Calculated properties

Within CCSD(T)//ωB97X-D3(BJ), gaseous CrO2F (name: fluorodioxochromium) (remark: not checked against measurements) is found to have an anion vertical electron detachment energy (VEDE) of 3.75 eV.